Simulation summary

When CaMn$_{3}$O$_{6}$ (R3) is calculated with DFT-HSE06, the formation energy per atom is -2.04 eV atom⁻¹. We ran PET-MAD-S 1.6 (machine-learned potential) on WMo$_{2}$ (P$\bar{1}$) ((010) in-plane biaxial strain of +3%) and found that its lowest Γ-point phonon frequency excluding acoustic modes (imaginary reported as negative) is 99.62 cm^-1. We ran DFT-PBEsol on RbLaS2 (R-3m) (remark: without LO-TO splitting) and found that its highest Γ-point phonon frequency is 239 cm^-1. We ran DFT-r2SCAN on Cs$_{2}$SrCaBr$_{6}$ (Fm$\bar{3}$m) (remark: without LO-TO splitting) and found that its highest Γ-point phonon frequency is 211 cm^-1.